Calculated properties

According to SevenNet-0 (machine-learned potential), rhombohedral CGeNb2 (space group R-3m, #166) has a ΔHf of -0.5 eV atom⁻¹.
According to GGA-PBE, rhombohedral ordered GeZr0.5Ti0.5O3 (space group R3m, #160) has a ΔHf of -2.3 eV atom⁻¹.
At the PET-MAD-S 1.6 (machine-learned potential) level, rhombohedral GePb2Pd3 (space group R-3m, #166) shows a ΔHf of -0.3 eV atom⁻¹.
At the r²SCAN level, orthorhombic O7SZr4 (space group Pmm2, #25) (remark: doubtful: it includes the strain energy of another functional's geometry) shows a ΔHf of -3.4 eV atom⁻¹.
At the revPBE level, D03 Ni3Sb shows a ΔHf of -0.1 eV atom⁻¹. Measurements on Ni3Sb (δ, Pmmn) find a formation enthalpy of -75.3 kJ/mol.
According to GGA-PBE, cubic O2Ru (space group Fm-3m, #225) has a ΔHf of -0.9 eV atom⁻¹. Experimentally, O2Ru (P42/mnm) has a formation enthalpy of -72.8 kcal/mol (298 K).
According to PET-MAD-S 1.6 (machine-learned potential), trigonal C3GeSn2 (space group P3m1, #156) (remark: doubtful: it includes the strain energy of another functional's geometry) has a ΔHf of 1.2 eV atom⁻¹.
According to PET-MAD-S 1.6 (machine-learned potential), Cd3SnSe2Te2 (space group Pmmm) has a ΔHf of -0.5 eV atom⁻¹.
According to GGA-PBE, HfZr3Se8 (space group Amm2) (remark: doubtful: it includes the strain energy of another functional's geometry) has a ΔHf of -1.1 eV atom⁻¹.
At the LDA level, rhombohedral As2GeS2Te2 (space group R3m, #160) (remark: doubtful: it includes the strain energy of another functional's geometry) shows a ΔHf of 0.0 eV atom⁻¹.
At the GGA-PBE level, monoclinic ordered AsTa0.5Nb0.5O4 (space group Pm, #6) shows a ΔHf of -1.9 eV atom⁻¹.
According to GGA-PBEsol, hexagonal BrNbP (space group P-6m2, #187) (remark: doubtful: it includes the strain energy of another functional's geometry) has a ΔHf of -0.5 eV atom⁻¹.
At the GGA-PBEsol level, monoclinic ordered PtGe0.5Si0.5 (space group P21/m, #11) (remark: doubtful: it includes the strain energy of another functional's geometry) shows a ΔHf of -0.6 eV atom⁻¹.
At the SevenNet-0 (machine-learned potential) level, orthorhombic F4Ge3P4Zn3 (space group Imm2, #44) (remark: doubtful: it relaxed to a cell whose proportions differ from the given one's by over 8%) shows a ΔHf of -0.8 eV atom⁻¹.
According to LDA, rhombohedral Hf4Si5W (space group R-3m, #166) (remark: doubtful: it includes the strain energy of another functional's geometry) has a ΔHf of -0.4 eV atom⁻¹.
At the GGA-PBEsol level, Tl2InBi3 (space group P-3m1) shows a ΔHf of 0.0 eV atom⁻¹.
At the GGA-PBE level, monoclinic Ge2Pd2PtTi (space group P2/m, #10) shows a ΔHf of -0.4 eV atom⁻¹.
According to GGA-PBE, tetragonal Ba2MnO6Sn (space group P4/mmm, #123) (remark: not the ground state) has a ΔHf of -2.1 eV atom⁻¹.
At the SevenNet-0 (machine-learned potential) level, LiAlSn2O6 (space group Pmm2) shows a ΔHf of -1.8 eV atom⁻¹.
According to vdW-DF-cx, triclinic Ba2LaO6Ru (space group P-1, #2) has a ΔHf of -2.7 eV atom⁻¹.
At the optB88-vdW level, tetragonal O2Zr shows a ΔHf of -3.8 eV atom⁻¹. Measurements on O2Zr (phase not stated) find a formation enthalpy of -1100.6 kJ/mol (298 K).
According to AM05, YInAl2O6 (space group R32) (remark: doubtful: it includes the strain energy of another functional's geometry) has a ΔHf of -2.7 eV atom⁻¹.
According to PBE+U, HoNiO3 perovskite (space group Pnma, #62) has a ΔHf of -2.5 eV atom⁻¹.
According to revPBE, tetragonal CuLa2NiSb4 (space group P-4m2, #115) has a ΔHf of -0.7 eV atom⁻¹.
According to vdW-DF-C09, trigonal Al2MoO6 (space group P-31m, #162) has a ΔHf of -2.7 eV atom⁻¹.
At the r²SCAN level, rhombohedral B4MnTa (space group R3m, #160) (remark: doubtful: it includes the strain energy of another functional's geometry) shows a ΔHf of -0.4 eV atom⁻¹.
At the GGA-PBEsol level, orthorhombic AsO6Pb2V (space group Pmm2, #25) shows a ΔHf of -1.6 eV atom⁻¹.
According to GGA-PBE, orthorhombic BBaC7 (space group Amm2, #38) has a ΔHf of -0.2 eV atom⁻¹.
According to GGA-PBE, tetragonal CdSb2Sn (space group I-42d, #122) (remark: doubtful: it includes the strain energy of another functional's geometry) has a ΔHf of 0.0 eV atom⁻¹.
According to vdW-DF2, tetragonal Al3CoPtRu (space group P4mm, #99) (remark: doubtful: it includes the strain energy of another functional's geometry) has a ΔHf of -0.7 eV atom⁻¹.
According to GGA-PBEsol, orthorhombic AlNbO6Pb2 (space group Pmm2, #25) has a ΔHf of -2.2 eV atom⁻¹.
According to GGA-PBE, monoclinic Bi2CoPdSr (space group P21/m, #11) has a ΔHf of -0.3 eV atom⁻¹.